Crystal; Symmetry; Case; Theory; Remark; Result
Al2NbCu; P4/mmm; -; r²SCAN+rVV10; -; E_f -0.4 eV atom⁻¹
Zr2P2O; C2/m; -3% (100) biaxial strain; DFT-PBEsol; -; "density of states within about 0.2 eV of the Fermi energy 0.182 states/eV per atom; energy relative to the unstrained structure 25.49 meV per atom; average in-plane stress (tensile positive) -7.892 GPa"
InYS3; Cmc2_1; with the lattice vectors of ScInS3; r²SCAN+D3(BJ); -; "mean NN distance 2.468 Å; average of the 6 shortest interatomic distances from the Y site 2.681 Å"
SnSiO4; P-421m; -; DFT-PBEsol; doubtful: two programs disagree under PBEsol; "lattice thermal conductivity at 300 K, averaged over x, y and z 14.68 W/m·K; in-plane (⊥ c) lattice thermal conductivity at 300 K 13.13 W/m·K; orientation-averaged phonon thermal conductivity at 300 K for isotopically pure material 15.06 W/m·K"
PtCa3O4; I4/mmm; -; DFT-HSE06; -; softest optical mode frequency at q = 0 (negative if unstable) -179.1 cm-1
Ga4Mn; Im-3m; under an applied pressure of 2 GPa; LDA+SOC; -; net magnetic moment μ 0.0 μB per atom
Al2SrO4; Ama2; -; rigid-ion Morse (force field); without LO-TO splitting; highest Γ-point phonon frequency 868 cm-1
Rb2SCl6; Fm-3m; +1% uniaxial strain parallel to [111]; B1WC; -; calculated direct band gap 3.267 eV
Ga4SbAs3; P-43m; -; DFT-PBEsol; without LO-TO splitting; highest Γ-point phonon frequency 249 cm-1
Ti2S; P-3m1; with the lattice vectors of Zr2S; r²SCAN-L; doubtful; mean Fermi velocity ⟨vF⟩ 1.857 10⁵ m/s
Cu3Hf2Sc; P4/mmm; -; DFT-PBEsol; -; softest optical mode frequency at q = 0 (negative if unstable) 60.52 cm-1
NbRu3; I4/mmm; -; DFT-PBEsol; -; "phonon-induced electrical resistivity parallel to the basal plane at 300 K 16.60 micro-ohm cm; phonon contribution to the c-axis resistivity at 300 K 14.42 micro-ohm cm; λep 0.719; mean free path of electrons at 300 K 4.084 nm"
RaMgBiH; P3m1; -; DFT-HSE06; -; softest optical mode frequency at q = 0 (negative if unstable) 65.97 cm-1
2H-NiBaO3; P6_3/mmc; -1.5% (10-10) biaxial strain; HSE12s; -; calculated band-gap energy 3.5 eV
MnCuAs; P4/nmm; -; DFT-HSE06; "not the ground state; doubtful: it relaxed to a cell whose proportions differ from the given one's by over 8%"; calculated band-gap energy 0.0 eV
Hf2TiO6; P-3m1; -; DD-r²SCANH+SOC; -; calculated direct band gap 4.776 eV
Be2CdSe3; Cc; -; DFT-HSE06; -; E_f -0.8 eV atom⁻¹
SnZn3Se2STe; Cm; -; TPSSh; -; calculated direct band gap 2.095 eV
Zr4Ti3HfN2; Fmmm; -; PET-MAD-S 1.6 (machine-learned potential); -; "speed of sound (shear waves, polycrystal) 2.989 km s⁻¹; Debye temperature (elastic) 387.6 K"
GaPdPt2; Fmmm; -; DFT-r2SCAN; -; mean atomic volume 15 Å³ per atom
Cu2SrSiAs; I4mm; -; r²SCAN+rVV10; -; mean atomic volume 18 Å³ per atom
Li2ZnSiS2Se2; C2; -; DFT-HSE06; -; mean atomic volume 21 Å³ per atom
In5Al3As8; Cm; -; DFT-HSE06; -; mean atomic volume 26 Å³ per atom
Fr4ClBr3; Pm-3m; -; DFT-PBEsol; -; bulk elastic modulus 13 GPa